Computed values

MoVTi₄C₃N₃ (space group P6₃/mmc, no. 194) by r2SCAN meta-GGA -> cell volume per atom 9.7 A^3/atom
Co₉Cu₃O₁₆ (space group Cm, no. 8) by r²SCAN+U -> net magnetic moment μ 0.00 μB per atom
PtY₃Gd₃Ba₇Te₁₂ (space group R3, no. 146) by r2SCAN meta-GGA (remark: the magnetic order is undecided) -> maximum local magnetic moment 7.09 Bohr magnetons, magnetic polarization J 0.08 T, Fermi-level spin polarization magnitude 41 %, magnetic energy difference ΔE = E_other − EFM (lowest-energy other order) -15.2 meV per magnetic atom
CaAs₂Se₄ (space group P2₁/c, no. 14) by r2SCAN meta-GGA -> area-normalized exfoliation energy 11.1 meV Å⁻²